First-principles data

Task: estimate the r2SCANh result for Hg2Mg4SeTe5 (P3m1) (-0.8% uniaxial strain along [11-20]).
Answer: computed min. direct gap 0.738 eV

Q: What does PBEsol give for CdGa4Sb4Se (R3m)?
A: The softest optical mode frequency at q = 0 (negative if unstable) is 28.81 cm^-1.

Q: What does HSE06+BSE give for Cs2AsOF5 (I4mm)?
A: The binding energy E_b of the lowest-energy direct exciton is 3.064 eV and the first bright exciton energy E_X is 2.378 eV.

Task: estimate the GLLB-SC result for CdBe7S5Se3 (P3m1) (biaxially strained by +1% in the (0001) plane).
Answer: computed bandgap 3.54 eV

Task: estimate the PBEsol result for MnIr2Al (Fm-3m) (on the lattice of MnCo2Al).
Answer: softest optical mode frequency at q = 0 (negative if unstable) 222.7 cm^-1

Q: What does HSE06 give for ZrCuSn (P63mc)?
A: The bulk elastic modulus is 115 GPa.

Q: What does LDA+U give for Ca6ZrO8 (Fm-3m)?
A: The computed min. direct gap is 3.889 eV.

Q: What does r2SCAN give for Cu3Ir4Ge2 (P-3m1) (remark: without LO-TO splitting)?
A: The highest Γ-point phonon frequency is 250 cm^-1.